formula  system  theory  remark  initial-state chemical shift of the Ga 1s binding energy from its mean in the defect-free film [eV]  initial-state gallium 1s core-electron binding energy minus that of the same atom without the defect [eV]
a-InGaZnO (In:Ga:Zn = 1:3:2)  Ga atom (bonded to 4 O; 4.00 Å from the defect) at interstitial H (charge -1; as a hydroxyl; nearest metals Ga at 2.4 Å, Zn at 2.6 Å, In at 2.9 Å, Zn at 3.0 Å and Zn at 3.0 Å)  r2SCAN meta-GGA  not checked against measurements; a learned potential made the glass; metals trap two of the electrons, and in HSE06 such forms are almost never as stable as charge +1; includes a lasting rearrangement of the glass; without the cell's charged background, about 0.2 eV higher per unit of positive charge; with the core hole its sign may differ  -0.33  -0.23
low-density a-InGaZnO₄ (ρ = 5.53 g/cm³)  Ga atom (bonded to 5 O; 3.34 Å from the defect) at an O vacancy holding two H (charge 0; as two H on metals; the missing O was bonded to 1 In and 2 Ga; nearest metals Ga at 1.6 Å, In at 2.2 Å, Ga at 2.5 Å, Zn at 2.9 Å and Ga at 3.6 Å)  r2SCAN meta-GGA  not checked against measurements; a learned potential made the glass; with the core hole its sign may differ  -0.22  -0.64
Ga₂O₃ (amorphous)  Ga atom (bonded to 5 O; 2.31 Å from the defect) at interstitial H (charge +1; as a hydroxyl; nearest metals Ga at 2.3 Å, Ga at 2.4 Å, Ga at 2.4 Å, Ga at 2.8 Å and Ga at 3.0 Å)  r2SCAN meta-GGA  not checked against measurements; a learned potential made the glass; without the cell's charged background, about 0.2 eV higher per unit of positive charge; with the core hole its sign may differ  0.10  0.45
amorphous In-Ga oxide (In:Ga = 1:2)  Ga atom (bonded to 5 O; 3.31 Å from the defect) at interstitial H (charge -1; as H on metal; nearest metals Ga at 1.5 Å, Ga at 2.1 Å, In at 2.8 Å, Ga at 2.8 Å and In at 2.9 Å)  r2SCAN meta-GGA  not checked against measurements; a learned potential made the glass; usually not the lowest form at this charge; without the cell's charged background, about 0.2 eV higher per unit of positive charge; with the core hole its sign may differ  -0.41  -0.12
a-In-Ga-O (cation ratio In:Ga = 1:1)  Ga atom (bonded to 4 O; 3.32 Å from the defect) at interstitial H (charge -1; as H on metal; nearest metals Ga at 1.7 Å, In at 2.0 Å, Ga at 3.3 Å, In at 3.3 Å and In at 3.4 Å)  r2SCAN meta-GGA  not checked against measurements; a learned potential made the glass; usually not the lowest form at this charge; without the cell's charged background, about 0.2 eV higher per unit of positive charge; with the core hole its sign may differ  -0.31  -0.13
a-InGaZnO (In:Ga:Zn = 4:1:1)  Ga atom (bonded to 4 O; 3.82 Å from the defect) at an O vacancy (charge +2; the missing O was bonded to 3 In and 1 Ga; nearest metals In at 2.2 Å, In at 2.3 Å, In at 2.4 Å, Ga at 2.4 Å and In at 3.1 Å)  r2SCAN meta-GGA  not checked against measurements; a learned potential made the glass; without the cell's charged background, about 0.2 eV higher per unit of positive charge; with the core hole its sign may differ  0.34  0.45
amorphous In-Ga-Zn oxide (In:Ga:Zn = 1:4:1)  Ga atom (neighbours O at 1.79, 1.83, 1.88 and 1.90 Å; nearest metal Ga at 2.91 Å; 2.97 Å from the defect) at interstitial H (charge +1; as a hydroxyl; nearest metals Ga at 2.4 Å, Ga at 2.6 Å, In at 2.6 Å, Ga at 2.8 Å and Ga at 2.9 Å)  r2SCAN meta-GGA  not checked against measurements; a learned potential made the glass; includes a lasting rearrangement of the glass; without the cell's charged background, about 0.2 eV higher per unit of positive charge; with the core hole its sign may differ  0.42  0.31
a-In-Ga-O (cation ratio In:Ga = 1:5)  Ga atom (bonded to 4 O; 3.22 Å from the defect) at interstitial H (charge -1; as H on metal; nearest metals Ga at 1.7 Å, In at 2.0 Å, Ga at 3.1 Å, Ga at 3.2 Å and Ga at 3.2 Å)  r2SCAN meta-GGA  not checked against measurements; a learned potential made the glass; usually not the lowest form at this charge; includes a lasting rearrangement of the glass; without the cell's charged background, about 0.2 eV higher per unit of positive charge; with the core hole its sign may differ  -0.43  -0.11